Calculated properties

1. Co2O3 (space group R-3c): hybrid DFT (HSE06) theoretical band gap 3.68 eV [experiment: Co2O3 (phase not stated): band gap 1.8 eV (approximate value)]
2. Os3Nd2CaSi9 (space group Cmmm): DFT (r2SCAN) volume 18.9 Å³ per atom
3. AcSCl (space group F-43m): DFT (r2SCAN) shear modulus 23 GPa, Young's modulus 62 GPa
4. Ba3SiO4 (space group I4/mcm), (3 0 1) face: DFT (r2SCAN) surface energy 0.38 J/m²
5. Fe9Zn (space group P4/mmm), (001) surface: DFT (r2SCAN) surface energy 1.73 J/m²
6. CrVO4-type indium(III) phosphate, carriers: electrons: hybrid DFT (HSE06) (remark: or more) least vertical distance from the electrons' band to the next, near its edge, in HSE06 3 eV
7. Zr11Hg4N10 (space group P-3m1): r2SCAN, for its lowest face surface energy 0.56 J/m², work function 4.51 eV
8. Cu3KO4 (space group P4/mmm), (0 0 1) face: r2SCAN+U+rVV10 surface energy 0.41 J/m²